Calculated properties

With r2SCAN, we obtain for V_O with added S near the a-HfO2/a-In2O3 interface (5.4 Å into the a-HfO2 from interface 1) (remark: one site in one model; a metastable level in HSE06; includes a wider rearrangement of the stack; an unsure charge correction; the same calculation in HSE06 missed its lab check) a +3/+2 CTL referenced to the VBM of amorphous In2O3 of 0.52 eV. With DD-PBE0 on HSE06 geometries, we obtain for As on Si's site next to vanadium (V, which isn't a vacancy) on Si's site in 4H-SiC (P63mc) (4H polytype, charge +1, spin 1/2, on the hexagonal site of Si and the quasi-cubic site of Si, about Cs symmetry, nucleus: Si with 4 C at 1.87 to 1.89 Å, 3.11 Å from the atom with the most spin, mean of 2 alike) (remark: the isotropic part lacks core polarization) a ²⁹Si isotropic hyperfine coupling constant of -10.9 MHz and an anisotropic HF interaction constant b for ²⁹Si (defined by A∥ = a + 2b) of -0.79 MHz. With rev-vdW-DF2, we obtain for the Al monomer on monolayer WS2 (remark: the same calculation in r2SCAN+rVV10 missed its lab check on barriers) a hopping diffusion barrier E_hop along the lowest-barrier direction of 0.158 eV. With HSE06, we obtain for C on Si's site next to Mg on Si's site in β-Si3N4 (P63/m) (in its lowest form at each charge) (remark: not checked against measurements) a minimum principal component of the elastic dipole tensor for q = 0 (positive = expansive) of -10.9 eV, a median of the three elastic dipole tensor eigenvalues for the defect with charge 0 (positive when the crystal tends to expand) of -1.4 eV and a largest eigenvalue of the defect force-dipole tensor at charge 0 (positive when the defect expands the lattice) of 20.8 eV. Calculations on Cu interstitial at the Sb-core 30° Shockley partial dislocation in AlSb (F-43m, #216) (Burgers vector 1/6⟨112⟩, line along ⟨110⟩, glide plane (111), core structure: glide set, with its core atoms paired along the line, one defect per 17.5 Å of line) with HSE06 on r2SCAN geometries (remark: the same calculation in r2SCAN missed its lab check in Si; the clean core has a lower form, which was corrected for; includes the potential of a charged line, which depends on the cell) yield a binding energy to the dislocation (positive = attractive) for a mid-gap Fermi level, charge state -1 at the core and +1 in the bulk of 1.19 eV, a segregation energy to the dislocation for charge state +1, sign chosen so that positive means attraction of 0.01 eV and a segregation energy to the dislocation for charge state -1, sign chosen so that positive means attraction of 1.89 eV. Calculations on the reaction of [Bi(H3SiO4)(H2O)7]²⁺ with H3SiO4⁻ in water to give [Bi(H3SiO4)2(H2O)3]⁺ and 4 H2O (ligand, in any protonation state: silicate) with PBE0-D3(BJ)/SMD//B3LYP-D4 with 12 explicit outer waters (remark: the same calculation in ωB97M-V/SMD missed its lab check; the method's mean absolute error on like measurements is 3.3 log units; a structure keeps a stray imaginary mode) yield a log₁₀ K_bind (25 °C) of 11.3. Calculations on interstitial Cl near the interface of amorphous HfO2 on amorphous In3GaZn2O8 (0.3 Å into the amorphous In3GaZn2O8 from interface 2, bonded to 1 O + 1 Zn at charge +1, bonded to 2 Hf + 1 Zn at charge -1) with HSE06 (remark: one site in one model; the glass itself may hold the carrier; includes a wider rearrangement of the stack; the defect moves or rebonds away from this site; not converged with the cell's size; this method missed its lab check; includes rebonding) yield a total mass-weighted displacement, +1/-1 of 19.8 amu^½ Å. With DD-RSH-CAM, we obtain for niobium incorporated on the aluminum sublattice in AlGa3P4 (P-43m, #215) (alloy with an ordered atomic arrangement) (remark: less sure for a partly filled d or f shell) an ε(+1/0) − E_v of 0.72 eV and an E_c − ε(+1/0) of 1.66 eV. With r2SCAN+rVV10//rev-vdW-DF2, we obtain for the reaction AlH3(N(CH3)3)* → AlH3* + N(CH3)3* on Al-terminated D023-ZrAl3(110) (remark: this method puts whole depositions too far uphill) a reaction energy for separately adsorbed reactants and products of -0.21 eV. Calculations on boron incorporated on the gallium sublattice adjacent to magnesium incorporated on the gallium sublattice in GaN (charge 0, spin 1/2, about C1 symmetry, nucleus: N with 4 Ga at 1.94 to 1.96 Å, 2.97 Å from the atom with the most spin) with PBEsol on HSE06 geometries yield an isotropic hyperfine parameter A_iso of ¹⁴N of 2.91 MHz, an axial part b of the ¹⁴N hyperfine interaction (A∥ = a_iso + 2b) of 3.13 MHz, a ¹⁴N NQCC of 0.24 MHz and a net spin within the atom's Voronoi cell of 0.058 electrons. Calculations on one H2 molecule in amorphous-phase In2O3 (at one cell's bottleneck, in a ring of 3 In and 3 O atoms, centred 1.81 Å from the nearest atom of the undisturbed glass, closest contact H to O 1.71 Å) with r2SCAN on r2SCAN+rVV10 geometries (remark: not checked against measurements; a learned potential made the glass; for the intact gas, which may also react with the glass; the barrier is only a lower bound for its path) yield an E_TS − E_gas for permeation (TS: highest point of the easiest path through the glass, gas: free-gas reference state) of 2.52 eV and an activation energy for diffusion, from the most stable site to the top of the easiest path through the glass of 1.84 eV. With PBEsol ΔSCF on r2SCAN+rVV10 geometries, we obtain for a surface Ti atom (bonded to 8 Si, and to F of the adsorbate; level with the adsorbate-free surface's top heavy atom) beside intact adsorbed CF3 on bare C54-TiSi2(001) (coverage 0.64 per nm²) (remark: its lab check passed, but had no case like this; the thin slab distorts; the surface is metastable, as it has a lower form; its calibration, in a metal, may not carry over) a Ti 2p3/2 binding energy (referenced to the Fermi level, calibrated to one measured line) of 453.91 eV. With HSE06-D3(BJ)//r2SCAN+rVV10, we obtain for the etch step (*O)3Si(OH) + HF(g) + H2O(g) → (*O)2SiF(OH) + *OH + H2O(g) (HF breaking the Si-O back bond, with H2O as the proton's relay) on α-quartz SiO2(10-10) with 7.6 vicinal silanols per nm² (1.31 nm² cell) (remark: not checked against measurements) an E_coads (both molecules before reaction, negative when bound) of -1.35 eV, a ΣE(isolated products) − ΣE(isolated reactants) of 0.35 eV, an energy of reaction for the most favourable site examined, with reactants and products at infinite separation of -0.31 eV and an E(adsorbed products) − E(separated reactants) of -0.09 eV. With RPBE, we obtain for diffusion of the interstitial H along the coincidence interface of tetragonal MoSi2(110) with β-Si3N4(0001) (matched at 3:1 surface cells, rotated by 29.9°, Si3N4 strained by 3.1% and 2.8%) (remark: the same calculation in r2SCAN missed its lab check; an idealized interface; some host atoms leave their sites in the lowest form) a migration barrier E_m, [-111] direction of 1.38 eV, an in-plane diffusion barrier normal to [-111] of 1.38 eV, a minimum migration barrier over directions, relative to the bulk value of 1.02 eV and a migration barrier in the easiest direction minus the bulk's, plus the segregation energy of -0.78 eV. With r2SCAN, we obtain for an O atom (bonded to 1 In and 2 Ga at 1.85 to 2.26 Å) in amorphous In-Ga oxide (In:Ga = 3:1) (defect-free, quenched sample 7) (remark: such values missed their lab check; a learned potential made the glass) an oxygen-17 quadrupolar coupling C_Q of 3.79 MHz and an electric field gradient asymmetry parameter of 0.09. Calculations on a substitutional boron impurity adjacent to a substitutional sulfur impurity in Si (spin-polarized, total moment 0 μB at charge state +1 and 1 μB at charge state 0) with HSE06 yield an offset ΔQ of the potential energy curve minima for charge states +1 and 0 of 0.64 amu^½ Å and a maximum atomic displacement between charge states +1 and 0 of 0.04 angstrom. Calculations on the reaction [VO(H2O)5]²⁺ + C2H3O2⁻ ⇌ [VO(C2H3O2)(H2O)4]⁺ + H2O in aqueous solution (ligand, in any protonation state: acetate) with r2SCAN-D4/SMD//B3LYP-D4 with no outer waters (remark: the same calculation in ωB97M-V/SMD missed its lab check; the method's mean absolute error on like measurements is 10.1 log units) yield a log₁₀ K_bind (25 °C) of 14.0. With r2SCAN, we obtain for Co diffusion along the coincidence interface of Cu(111) with N-terminated wurtzite AlN(000-1) (13:9 heterointerface supercell, azimuthal angle 13.9°, misfit strain of -2.2% and -2.2% accommodated in AlN) (remark: this method missed its lab check; an idealized interface; may depend on the cell's width; the cell's two interfaces act on each other across the thin layer) an activation energy for diffusion along [-101] (including any defect formation energy) of 0.87 eV, an activation energy for diffusion along [1-21] (including any defect formation energy) of 0.87 eV, an activation energy in the easiest direction minus the bulk value of -1.11 eV and a lowest grain-boundary diffusion activation energy relative to bulk, including the segregation energy of -1.38 eV. With HSE06 on r2SCAN geometries, we obtain for an O atom (bonded to 4 Zn; 3.76 Å from the defect) at interstitial H (charge -1; as a hydroxyl; nearest metals Zn at 2.4 Å, Zn at 2.4 Å, Zn at 2.4 Å, Zn at 2.6 Å and Zn at 2.7 Å) in indium zinc oxide (amorphous, 1 In per 5 Zn) (remark: such values missed their lab check; a learned potential made the glass; metals trap two of the electrons, and in HSE06 such forms are almost never as stable as charge +1; includes a lasting rearrangement of the glass) an oxygen-17 quadrupolar coupling C_Q of -1.63 MHz. With r2SCAN on HSE06 geometries, we obtain for niobium incorporated on the hafnium sublattice adjacent to strontium incorporated on the hafnium sublattice in monoclinic HfO2 (charge 0, spin 1/2, about C1 symmetry, nucleus: Sr with 7 O at 2.33 to 2.47 Å, part of the defect, 2.37 Å from the atom with the most spin) (remark: this charge is never the stable one; the sign means little, as η is near 1) an electric quadrupole coupling constant of strontium-87 of 68.2 MHz. Calculations on the water-phase oxidation of Si-Si in the silicon model cluster SiH(SiH3)F-SiH3 by peroxyacetic acid with HF (3 additional explicit water molecules, 1 M preassociated etchant, stepwise oxidation) with r2SCAN-D4/SMD//B3LYP-D4 (remark: this method missed its lab check) yield a maximum Gibbs energy rise from the reactants or any minimum to a later transition state at 25 °C of 36.8 kJ mol⁻¹ and a log10 of the pseudo-first-order Eyring rate constant per bond in s⁻¹ at 25 °C and 1 mol/L preassociated etchant of 6.3. Calculations on Be migration by the vacancy mechanism in MoP (P-6m2) (on P's site, paired with a vacancy of P) with r2SCAN yield a Bader charge of Be in the lowest-energy configuration of 1.14 e, a magnetic moment of Be in the lowest-energy state of 0 Bohr magnetons, a defect relaxation volume in the ground state of -8.7 Å3, a nearest beryllium-molybdenum separation in the lowest-energy state of 2.46 angstrom and a nearest beryllium-phosphorus separation in the lowest-energy state of 3.14 angstrom. Calculations on the reaction Ir(CH2CHCHCH2)(Cp)* → Ir(CH2CHCHCH2)* + (Cp)* on Ir(111) precovered with 5.6 NH per nm² (supercell area of 1.61 nm²) with r2SCAN+rVV10//rev-vdW-DF2 (remark: the same calculation in rev-vdW-DF2 missed its lab check on clean surfaces' barriers; the layer has a lower arrangement that the search missed; counts from the reactant's rearranged layer; the top may be too high, as its layer is in a higher form than the reactant's; the search may have missed a lower arrangement of the layer; DFT didn't follow the whole path) yield a transition-state energy referenced to the vapor-phase reactant of 1.26 eV. With PBEsol ΔSCF on r2SCAN+rVV10 geometries, we obtain for a surface Ta atom (bonded to 5 N, and to C of the adsorbate; 0.6 Å below the adsorbate-free surface's top heavy atom; one of 3 alike) beside intact adsorbed hexafluorobutadiene on bare, distorted (100) surface of cubic TaN (θ = 0.65 nm⁻²) (remark: its lab check passed, but had no case like this; the thin slab distorts; the surface is metastable, as it has a lower form; the slab is probably too thin, so it may be 0.4 eV off; its calibration, in a metal, may not carry over; at best metastable, as a reacted form is lower) a Ta 4f7/2 binding energy (referenced to the Fermi level, calibrated to one measured line) of 23.55 eV.